DFT results

According to r²SCAN, Cu2VI5 (Cm, #8) has a ρ of 5.27 g/cm³, an E_hull (compound itself excluded from the hull) of 19 meV atom⁻¹, a cohesive energy (E_coh) of 2.80 eV atom⁻¹ and a density of states at the Fermi level of 0.62 per eV per atom.

According to PBEsol, Pd5Au4Sn (Cmmm, #65) has a heat of formation of -0.3 eV atom⁻¹.

At the r²SCAN level, ScVFe2 (Fm-3m, #225) shows a net magnetization of 0.4 μ_B/atom.

According to r²SCAN, RhSn4 (P3121, #152) has a bulk modulus of 81 GPa.